Simulation summary

1. InF3 (01-12), ligand transfer F* + B(CH3)3 → CH3* + BF(CH3)2, which hands CH3 to a top In atom (originally bonded to 6 F), 1.17 nm² surface cell: r2SCAN+rVV10 length of the newly formed C-In bond in the product 2.14 Å